Calculated properties

1. amorphous SiO2 with 4.1 OH/nm², reaction Mo(CO)6 → Mo(CO)5* + CO at a full inhibitor layer of butyltrihydroxysilane (bound by Si(nBu)(OH)3 + H* → SiC4H11O2* + H2O; 2.8 per nm²), less one molecule per cell,, A = 1.45 nm², P = 10 Pa: transition-state theory on optB88-vdW//r2SCAN+rVV10 (remark: not checked against measurements; an unconfirmed saddle; one patch of a glass that a learned potential made; the separated products may be too high; the slab has a lower form; with estimated vibrations) log10(r_net / s⁻¹) per site at 150 °C, competing reactions neglected -4.7, log10(r_net / s⁻¹) per site at 250 °C, competing reactions neglected -3.9, log10(r_net / s⁻¹) per site at 350 °C, competing reactions neglected -3.4
2. a 4-layer stack of H-MoTe2 in AbA CaC AbA BaB stacking, sites lettered from the bottom, anions in capitals: LDA (remark: not checked against measurements) Δz between the facing atomic planes of layers 1 and 2 (bottom layer = 1) 3.338 Å, Δz between the facing atomic planes of layers 2 and 3 (bottom layer = 1) 3.345 Å, Δz between the facing atomic planes of layers 3 and 4 (bottom layer = 1) 3.283 Å
3. Ti2AlN [P63/mmc], W on Al's site: optB86b-vdW on r2SCAN geometries (remark: not checked against measurements) W impurity formation energy, referenced to bulk W and bulk Al 1.64 eV
4. clean (110) surface of molybdenum, reaction MoCl5 → MoCl4* + Cl* at a full inhibitor layer of bis(dimethylamino)dimethylsilane (bound by SiMe2(NMe2)2 → SiC6H17N2* + ½ H2; 2.0 per nm²), in-plane cell area 1.54 nm²: rev-vdW-DF2//r2SCAN+rVV10 (remark: not checked against measurements; other bonds change too; the inhibitors move aside, over an unknown barrier) final-state energy with products adsorbed, relative to reactants at infinite separation -5.94 eV
5. amorphous Ga-Zn oxide (Ga:Zn = 2:1), nearest metal to an H on metal at an O vacancy holding one H (charge +1): r2SCAN ΔSCF (remark: not checked against measurements; a learned potential made the glass; some sites include a lasting rearrangement of the glass) 1-sigma scatter of the Ga 2p core-electron binding energy shift (ΔCEBE) across 6 sites where the atom concerned is gallium 0.47 eV
6. CaGe2Ir2 [I4/mmm], r2SCAN-relaxed structure: r2SCAN G/A (ballistic) across (001) 0.474 ×10¹⁵ S/m², G/A (ballistic) across (100) 0.357 ×10¹⁵ S/m², G/A (ballistic) across (110) 0.342 ×10¹⁵ S/m², G/A (ballistic) across (101) 0.376 ×10¹⁵ S/m², G/A (ballistic) across (111) 0.353 ×10¹⁵ S/m²
7. beta-trisilicon tetranitride [P63/m], substitutional Er impurity at the Si site (Er_Si), direction-averaged, defect charge -1, carrier-phonon scattering not included: HSE06 (partly with r2SCAN force constants) + T-matrix and Boltzmann transport (remark: the same calculation in r2SCAN missed its lab check on dopants that give free carriers; the defect's scattering is probably a little low; rough, as it's largely extrapolated to long waves; this method makes the pure crystal's conductivity far too high) κ_ph (T = 300 K, n_def = 1 × 10²¹ cm⁻³) 14.0 W m-1 K-1
8. amorphous In-Ga mixed oxide with a molar In-to-Ga ratio of 1:1, In atom (neighbours O at 2.15, 2.16, 2.19, 2.22 and 2.25 Å; nearest metal Ga at 3.20 Å; 4.97 Å from the defect) at an O vacancy (charge +1; the missing O was bonded to 2 In and 1 Ga; nearest metals In at 1.9 Å, In at 2.0 Å, Ga at 2.3 Å, Ga at 3.6 Å and Ga at 3.6 Å): LAK on r2SCAN geometries (remark: a learned potential made the glass; this form is never the stable one in HSE06) spin-up minus spin-down s-electron count in the atomic PAW sphere 0.003 electrons, spin-up minus spin-down p occupancy of the atom's PAW sphere 0.001 electrons, d contribution to the atomic spin moment inside the PAW sphere 0.000 electrons
9. amorphous TiO2 with 4.1 OH/nm², TiCl4 adsorbed on a full inhibitor layer of butanethiol (bound by BuSH + OH* → C4H9S* + H2O; 2.7 per nm²), in-plane cell area 1.46 nm²: rev-vdW-DF2//r2SCAN+rVV10 (remark: not checked against measurements; one patch of a glass that a learned potential made) energy of molecular adsorption, with negative values meaning bound -1.31 eV
10. NiAl(110) (clean surface), C atom (bonded to O, and to Ni of the surface) of intact adsorbed CO, surface concentration Γ = 1.08 nm⁻²: r2SCAN ΔSCF on r2SCAN+rVV10 geometries (remark: not checked against measurements) C 1s binding energy plus the adsorbate-free surface's work function minus the 1s binding energy of C bonded to O in gaseous CO -5.35 eV, C 1s initial-state shift vs. O-bound C in CO(g), adsorbate-free surface work function added 0.71 eV, screening term in ΔE_B(C 1s) relative to O-bound C in CO(g), with the adsorbate-free work function φ added to the Fermi-referenced E_B -6.06 eV
11. aqueous cleavage of the Si-Si bond of Si(OSiH3)3-SiH3 (a cluster model of silicon under its native oxide) by HF, extra explicit waters: 3, etchant: 1 M, mechanism: associative: ωB97M-V/C-PCM//B3LYP-D4 (remark: this method missed its lab check) ΔG‡(25 °C, largest rise from reactants or any earlier minimum) 116.4 kJ mol⁻¹, log10(k_Eyring/s⁻¹) per bond at 25 °C with 1 mol/L etchant -7.6
12. Si-terminated MnP-type RhSi(011) with one Si atom replaced by S at a depth of 1.4 Å, sulfur atom shifts off its nominal site on relaxing, crystal axes b < a < c: BEEF-vdW on rescaled rev-vdW-DF2 geometries (remark: the same calculation in rev-vdW-DF2 missed its lab check on pure metals) substitution energy ΔE_sub (S reservoir: H2S gas minus H2, Si reservoir: solid Si) 0.71 eV